| Crystal | Symmetry | Case | Method | Remark | Formation energy [eV] |
|---|---|---|---|---|---|
| AgAuS2 | C2/m, monoclinic | Ag_{i}^{×} defect, 36-atom simulation cell, with respect to the elemental phases | DFT-PBEsol | doubtful: it relaxed to a cell whose proportions differ from the given one's by over 8% | 0.41 |
| Cr3GaC2 | P63/mmc | neutral Cr vacancy (6-fold site), 48-atom cell, from the pure elements | DFT-PBEsol | - | 2.63 |